r2SCAN+D3(BJ)-ATM predicts that Rb2Li2CaZnSe4 [C222] (remark: without LO-TO splitting) has a maximum zone-center phonon frequency (no LO-TO splitting) of 407 cm⁻¹.

DFT (PBEsol) predicts that RbBrF2 [P63/mmc] ((0001) plane strained biaxially by -1%) (remark: without LO-TO splitting) has a maximum zone-center phonon frequency (no LO-TO splitting) of 508 cm⁻¹.